With r2SCAN+rVV10, we obtain for the reaction AsH3(g) + Cl* → AsH2* + HCl(g) (exchange with a surface group; the two bonds swap partners) at a surface Si atom on chlorine-terminated Si(111) surface (cell area 1.15 nm²) (remark: its k-points omit Γ, so the gap may be too wide) a highest occupied level of the slab relative to the vacuum level before the reaction of -6.01 eV, a slab ε_LUMO referenced to the vacuum level (before reaction) of -4.82 eV and a highest occupied level of the slab relative to the vacuum level after the reaction and removal of any gaseous product of -5.84 eV.
With r2SCAN+rVV10, we obtain for the etch step (*O)SiF3 + HF(g) → *OH + SiF4(g) (HF breaking the last Si-O back bond) on α-cristobalite SiO₂(101) surface with 4.9 single silanols/nm² (cell area 1.63 nm²) a highest occupied energy level of the slab relative to vacuum after the reaction step and removal of any gaseous product of -8.33 eV, a lowest unoccupied orbital energy ε_LUMO of the slab relative to E_vac (post-step, any volatile product removed) of -1.61 eV and an outward surface dipole change per cell from before to after the step, with any gas-phase product removed of 0.00 e Å.